Zr$_2$Ni$_2$InSb (space group Pm); r2SCAN shifted to the HSE06 gap + SOC; static refractive index n(0): 4.77; electronic part of the relative permittivity (ε$_{el}$): 22.8; real refractive index (589 nm): 4.54; long-wavelength birefringence: 0.046; birefringence at 589 nm: 0.215; direct absorption edge (α = 1 μm⁻¹): 0.52 eV
C$_{16}$H$_{17}$N (space group P2$_1$); r2SCAN+rVV10 shifted to the HSE06 gap; static refractive index n(0): 1.73; electronic part of the relative permittivity (ε$_{el}$): 2.98; real refractive index (589 nm): 1.76; long-wavelength birefringence: 0.098; birefringence at 589 nm: 0.110; Abbe's number: 27
Li$_2$Cr(PO$_4$)$_2$ (space group Cc); r2SCAN+U shifted to the HSE06 gap; static refractive index n(0): 1.89; electronic part of the relative permittivity (ε$_{el}$): 3.57; real refractive index (589 nm): 2.10; long-wavelength birefringence: 0.302; birefringence at 589 nm: 0.523; direct absorption edge (α = 1 μm⁻¹): 1.89 eV
ThBrCl$_3$ (space group Cmcm); r2SCAN+rVV10 shifted to the HSE06 gap; static refractive index n(0): 1.86; electronic part of the relative permittivity (ε$_{el}$): 3.46; real refractive index (589 nm): 1.91; long-wavelength birefringence: 0.147; birefringence at 589 nm: 0.170; Abbe's number: 25
Rb$_2$SiS$_4$ (space group C2/m); r2SCAN+rVV10 shifted to the HSE06 gap; static refractive index n(0): 1.98; electronic part of the relative permittivity (ε$_{el}$): 3.91; real refractive index (589 nm): 2.04; long-wavelength birefringence: 0.262; birefringence at 589 nm: 0.308; Abbe's number: 21
Ag$_5$GaBr$_8$ (space group I$\bar{4}$m2); r2SCAN+rVV10 shifted to the HSE06 gap; static refractive index n(0): 1.92; electronic part of the relative permittivity (ε$_{el}$): 3.69; real refractive index (589 nm): 1.98; long-wavelength birefringence: 0.012; birefringence at 589 nm: 0.024; Abbe's number: 18
Cs2HgSeBr6 (space group I4/mmm); r2SCAN+rVV10 shifted to the HSE06 gap; static refractive index n(0): 2.40; electronic part of the relative permittivity (ε$_{el}$): 5.76; real refractive index (589 nm): 3.08; long-wavelength birefringence: 0.082; birefringence at 589 nm: 0.964; direct absorption edge (α = 1 μm⁻¹): 1.94 eV
CsRbAgSb (space group Ama2); r2SCAN+rVV10 shifted to the HSE06 gap; static refractive index n(0): 2.59; electronic part of the relative permittivity (ε$_{el}$): 6.69; real refractive index (589 nm): 3.31; long-wavelength birefringence: 0.392; birefringence at 589 nm: 0.872; direct absorption edge (α = 1 μm⁻¹): 2.09 eV